Simulation summary

* (110)-oriented dipotassium hexafluoronickelate surface [No. 225], 8.6 Å thick: r²SCAN+rVV10 EA 6.43 eV
* (11-20)-oriented Ag2ZrCl6 surface [No. 148], 9.9 Å thick: HSE06 EA 4.10 eV
* (001)-oriented CuBiO3 surface [No. 14], 8.4 Å thick: HISS EA 4.42 eV
* delta-gallium monoselenide [No. 186], 2D sheet, 2 monolayers: rev-vdW-DF2 EA 4.32 eV [experiment: GaSe (phase not stated): electron affinity = 3.35 eV]
* PbGeI4 [No. 12], 2D sheet, 2 monolayers: HISS+SOC EA 4.06 eV
* ZrTiI4 [No. 8], 2D sheet, 3 monolayers: LDA (remark: doubtful) EA 4.09 eV
* (100)-oriented Tl4InBr5 surface [No. 87], 15.5 Å thick: HSE12s+SOC EA 3.12 eV
* orthorhombic silicon diarsenide, 2D sheet, layer number N = 1: rVV10 EA 4.01 eV
* (311)-oriented thorium disulphide surface [No. 225], 11.9 Å thick: HSE12s EA 3.08 eV
* (11-20)-oriented CsHSe surface [No. 160], 16.8 Å thick: HLE17 EA 1.66 eV
* MgBeSe2 [P3m1], (11-20) surface, 5.8 Å film: PBEsol EA 3.21 eV
* KNa2P, (110) film, about 8 Å thick (on the ordered crystal's own axes), with Li for the outermost Na: HSE06 EA 2.62 eV
* (001)-oriented KZrF5 surface [No. 71], 4.6 Å thick: HSE06 EA 2.58 eV
* (11-20)-oriented BeCdZnTe3 surface [No. 156], 4.3 Å thick: mBEEF EA 3.17 eV
* 2H-vanadium(IV) selenide [No. 194], 2D sheet, 2 monolayers: r²SCAN+D3(BJ)-ATM EA 5.28 eV
* RbH2OF [Pnma], (010) surface, 4.1 Å film: BLYP (remark: doubtful: the cells may differ in a second way, such as a distortion that only some of them made, so their differences needn't come from the stated change) EA 1.32 eV
* (11-20)-oriented SrAuP surface [No. 187], 4.3 Å thick: vdW-DF2 EA 2.48 eV
* (010)-oriented Pb5SSe2Te2 surface [No. 44], 9.3 Å thick: PBEsol EA 3.91 eV
* (100)-oriented AcZnPO surface [No. 129], 6.1 Å thick: HISS EA 2.67 eV
* (110)-oriented HfTe4 surface [No. 124], 9.2 Å thick: r2SCAN EA 4.59 eV
* (001)-oriented Y2PbTe4 surface [No. 12], 6.8 Å thick: LDA EA 5.31 eV
* (11-20)-oriented SnHgS2 surface [No. 166], 7.3 Å thick: rMS-RPBEl EA 3.79 eV
* MoSeTe [No. 186], 2D sheet, 4 monolayers: LDA (remark: doubtful) EA 3.80 eV
* (101)-oriented CsIF surface [No. 139], 8.5 Å thick: PBEsol EA 2.52 eV